CaPtPb2O6 (Cmmm) by MACE-MPA-0 (machine-learned potential) → compression modulus 90 GPa
trigonal PtPdTe3S (P3m1) by r2SCAN+D3(BJ) → compression modulus 63 GPa
NiAs-type nickel(II) telluride (P63/mmc) by PET-OMAD-S (machine-learned potential) → compression modulus 108 GPa [measured: bulk modulus 103 GPa]
cubic Pt4Al3Ga (Im-3m) by PET-OMat-S (machine-learned potential) → compression modulus 177 GPa